Computed values

At the B3LYP-D4/C-PCM level, the aqueous cleavage of the Si-N bond of SiCl(OH)2-NHSiH3 (a cluster model of nitride with leftover Cl) by HF (3 further explicit waters, etchant at 1 mol/L, associative path) (remark: this method missed its lab check; ωB97M-V's Si-N barriers are far below those from measured etch rates) shows a ΔG(lower → upper point) at T = 25 °C using the barrier-determining pair from ωB97M-V of 51.1 kJ mol⁻¹.